First-principles data

crystal, symmetry, system, functional, remark, result
ordered CaMg1.5Zn0.5, R-3m, "Au_Zn center, 1 of 4 replaced", DFT (LDA), -, electronic density of states near the Fermi level (within about 0.4 eV) 0.657 states/eV per atom
ordered Sn0.375Ge0.625, P-4m2, "Sb_Ge center (next to 2 Ge and 2 Sn), 1 of 20 replaced", DFT (LDA), -, electronic density of states near the Fermi level (within about 0.4 eV) 0.133 states/eV per atom
Fe2Pd2Pt4V, Cm, -, BEEF-vdW, doubtful, electronic density of states near the Fermi level (within about 0.4 eV) 0.764 states/eV per atom; spin polarization P close to the Fermi level -41.23 %; largest atomic spin magnetic moment 2.938 Bohr magnetons
In3Rh2Ti3, P-62m, "neutral Rh_Ti center, calculated in a cell of 24 atoms", DFT-PBEsol, -, electronic density of states near the Fermi level (within about 0.4 eV) 0.718 states/eV per atom